DFT results

Q: What does r2SCAN on HSE06 geometries give for a mercury-for-silicon substitution (HgSi) in zinc-blende Si0.5Ge0.5 (ordered alloy, q = -1, S = 1/2, near-Cs symmetry) (remark: sensitive to the k-mesh)?
A: The net spin on all the Ge atoms is 0.60 electrons, the net spin on all the Hg atoms is 0.11 electrons and the net spin on all the Si atoms is 0.29 electrons.

Q: What does HSE06 give for Nb on Ge's site in diamond-cubic Ge (space group Fd-3m) (at the measured lattice, charge -1, spin 1, about Td symmetry)?
A: The net spin on all the Ge atoms is 0.37 electrons and the net spin on all the Nb atoms is 1.63 electrons.